First-principles data

crystal & symmetry & functional & cell volume per atom [Å³ per atom] \\
\hline
BaSrCd₄Ag₂Zn₂ & Amm2 & MACE-MPA-0 (machine-learned potential) & 25.7 \\